Crystal	Symmetry	System	Method	Remark	Result
Sr4CaO5	I4/m	Na substituting for Ca, 1 in 4	r²SCAN+D3(BJ)-ATM	doubtful: the moment doesn't fit the electron count, so bands are partly filled on this k-mesh	net spin magnetisation per cell 0.865 μB; maximum atom-resolved spin moment 0.075 μB
ordered GeSe0.5Te0.5	Pmc2_1, No. 26	freestanding sheet, 1 ML	r²SCAN+rVV10	doubtful	ionization energy 4.38 eV